Calculated properties

At the PBEsol ΔSCF on r2SCAN+rVV10 geometries level, an O atom (bonded to Ru) of intact adsorbed RuO4 on (111)-oriented TiN with O on every N site of the next growth layer and H attached to one of every three such O atoms (at a coverage of 1.08/nm²) (remark: not checked against measurements; an idealized termination; partly dissociated, with a bond stretched by over 18%; a bond of the surface opens; a charge-transfer final state, so the main line may lie higher) shows a core-level O 1s binding-energy shift (relative to O bonded to Ru in gaseous RuO4, after adding the adsorbate-free surface's work function) of -5.48 eV. At the DFT-r2SCAN level, Ir [Fm-3m] (under a constant hydrostatic pressure of 8 GPa, in shear on (111) along [11-2], other stresses relaxed, stress and strain counted from the hydrostatic state) shows a volume change (at 1.4% shear strain) of 0.0 %, a volume change (at 3.5% shear strain) of 0.1 %, a volume change (at 7% shear strain) of 0.3 % and a volume change (at 10.5% shear strain) of 0.6 %. According to r2SCAN on HSE06 geometries, the point defect Mn<sub>Ga</sub> in beta-gallia (q = +1, S = 3/2, 6-fold coordinated Ga site with a mean O–Ga distance of 2.00 Å, approximate Cs symmetry) has a net spin on all the Ga atoms of 0.04 electrons, a net spin on all the Mn atoms of 2.85 electrons and a net spin on all the O atoms of 0.11 electrons. According to optB88-vdW//rev-vdW-DF2, the surface reaction CH<sub>3</sub>C(CH)O_ads → CH<sub>3</sub>C(C)O_ads + H_ads on single-crystal Cu(111) (remark: not checked against measurements) has a reaction energy (each species adsorbed separately) of 0.87 eV. According to rev-vdW-DF2, an ordered monolayer of the carboxylic acid C13H26O2 (R-COOH → RCOO* + ½ H2, R = dodecyl) on pristine Ru(0001) (molecular coverage 5.29 nm⁻², 1 per periodic cell) (remark: this kind of calculation missed its lab check; such changes were mostly too negative) has a change in work function on coating of -1.91 eV. According to PBEsol ΔSCF on HSE06 geometries, an O atom (bonded to 1 H at 0.98 Å and 1 Si at 1.60 Å with an angle of 122°; 3.2 Å from the defect's centre; 3.9 Å into the amorphous SiO2 from the interface) at a Si dangling bond (backed by three O) with added NH2 (charge 0; 2.7 Å into the amorphous SiO2 from the interface) in a stack of SiO<sub>2</sub>/Si(001) interface (remark: atoms' shifts narrowly missed their lab check; one small model of the interface) has a core-level O 1s binding-energy shift (relative to the mean line inside the amorphous SiO2 without the defect) of -0.62 eV, an initial-state part of the O 1s shift (relative to the mean line inside the amorphous SiO2 without the defect) of -0.72 eV and a final-state (screening) part of the O 1s shift (relative to the mean line inside the amorphous SiO2 without the defect) of 0.10 eV. At the HSE06-D3(BJ)//r2SCAN+rVV10 level, the reaction N-H* + AlMe2(OiPr) → N-AlMe2* + iPrOH (AlMe2(OiPr) = isopropoxodimethylaluminium) on NH<sub>2</sub>/NH-terminated amorphous Si<sub>3</sub>N<sub>4</sub> (4.3 NH<sub>2</sub>/nm², 4.3 NH/nm²) (1.16 nm² of surface per supercell) (remark: not checked against measurements; its edge-sharing tetrahedra may be unusually reactive; one patch of a glass that a learned potential made; the slab has a lower form) shows a reaction energy (from the separated reactants to the adsorbed products) of -1.76 eV, a reaction energy (from the separated reactants to the separated products) of -0.89 eV and a desorption energy of the gaseous product of 0.87 eV. At the r2SCAN+rVV10 level, single Pb atom on freestanding 1H-MoS<sub>2</sub> monolayer with two adjacent S vacancies in the top S layer (landing site for approach from below) shows a Bader charge of Pb of 1.04 e, a Hirshfeld moment of Pb of 0.00 μB, a net spin moment of 0 μB and a shortest Pb-S distance of 2.67 Å. According to DFT-PBEsol, the band of the symmetric N-H stretch of weakly hydrogen-bonded NH2 bonded to Si (the lower in wavenumber of 2 such; 4 modes per cell) on α-cristobalite SiO2(101) with 4.9 NH2 per nm² (1.6 nm² cell) (remark: one of several forms of this termination) has a mean length of the stretching bonds of 1.033 Å. According to DFT-r2SCAN, an Er atom occupying an In lattice site in ZnInGaO4 (zinc indium gallium oxide) [No. 160] (modeled as ordered, uncharged defect) has a displacement of Er from the lattice site of 0.15 Å. At the RPBE level, Si impurity at the Sigma 11 (113) symmetric tilt boundary about [1-10] in fcc Rh (0.84 nm² per solute atom) (remark: only its sign in r2SCAN was checked against measurements) shows a Rice-Wang change in the work of separation per solute atom (negative if embrittling) (solute at its most stable site on either fracture surface) of -0.44 eV. According to B2GP-PLYP-D3(BJ)//ωB97X-D3(BJ), the gas-phase dissociative electron attachment e⁻ + Co(CO)(NO)(N2) → Co(NO)(N2)⁻ + CO (remark: not checked against measurements) has a thermochemical threshold energy at 0 K of 0.20 eV.